{"formula": "monoclinic MnFe₃In₃GaO₁₂", "sg": "C2/c", "xc": "r2SCAN+U", "bulk modulus B [GPa]": 184}
{"formula": "tetragonal Cs(O₂)₂Cl", "sg": "I4/mmm", "expt.": "Cs(O2)2Cl (Pnma): bulk modulus 15 GPa", "xc": "DFT (r2SCAN)", "bulk modulus B [GPa]": 8}
{"formula": "tetragonal TiCo₃B", "sg": "P4/mbm", "xc": "DFT (r2SCAN)", "bulk modulus B [GPa]": 229}
{"formula": "tetragonal Sr₂NbVO₆", "sg": "I4₁/amd", "xc": "DFT (r2SCAN)", "bulk modulus B [GPa]": 172}
{"formula": "orthorhombic Na₂HgSn", "sg": "Cmcm", "xc": "DFT (r2SCAN)", "bulk modulus B [GPa]": 20}
{"formula": "FePdAl2", "sg": "Fm-3m", "xc": "DFT (r2SCAN)", "bulk modulus B [GPa]": 140}
{"formula": "Mn4OsIrPd4", "sg": "Amm2", "xc": "DFT (r2SCAN)", "bulk modulus B [GPa]": 167}
{"formula": "triclinic Cd₃Cr₉TeS₁₅", "sg": "P1", "xc": "DFT (r2SCAN)", "bulk modulus B [GPa]": 85}
{"formula": "orthorhombic Sr₂PdO₃", "sg": "Immm", "xc": "r2SCAN+rVV10", "bulk modulus B [GPa]": 114}
{"formula": "monoclinic LuCuO₃", "sg": "C2/m", "xc": "r2SCAN+U", "bulk modulus B [GPa]": 150}
{"formula": "monoclinic KYP₂O₇", "sg": "P2₁/c", "xc": "r2SCAN+rVV10", "bulk modulus B [GPa]": 36}
{"formula": "orthorhombic MgCdS₂", "sg": "Pna2₁", "xc": "r2SCAN+rVV10", "bulk modulus B [GPa]": 62}
{"formula": "LiHg2InS4", "sg": "I-42m", "xc": "r2SCAN+rVV10", "bulk modulus B [GPa]": 50}
{"formula": "tetragonal NiIrO₄", "sg": "P-42₁m", "xc": "r2SCAN+U", "bulk modulus B [GPa]": 194}
{"formula": "Bi8Ni12O37", "sg": "P23", "xc": "DFT (r2SCAN)", "bulk modulus B [GPa]": 123}
{"formula": "Ti4FeCoPd3Sn4", "sg": "P42mc", "xc": "DFT (r2SCAN)", "bulk modulus B [GPa]": 130}
{"formula": "FeTiO3F", "sg": "P41", "xc": "r2SCAN+U", "bulk modulus B [GPa]": 173}
{"formula": "hexagonal CoMoN₂", "sg": "P6₃/mmc", "xc": "DFT (r2SCAN)", "bulk modulus B [GPa]": 277}
{"formula": "cubic GaGe₁₄Bi", "sg": "F-43m", "xc": "DFT (r2SCAN)", "bulk modulus B [GPa]": 64}
{"formula": "CoFeF6", "sg": "P-1", "xc": "r2SCAN+U", "bulk modulus B [GPa]": 33}
{"formula": "orthorhombic SrCaAu₂As₂", "sg": "Pnnm", "xc": "DFT (r2SCAN)", "bulk modulus B [GPa]": 66}
{"formula": "orthorhombic ScFe₂Si₂", "sg": "Pbcm", "xc": "DFT (r2SCAN)", "bulk modulus B [GPa]": 147}
{"formula": "Zr2Ti6CrMn6Fe9", "sg": "R-3m", "xc": "DFT (r2SCAN)", "bulk modulus B [GPa]": 113}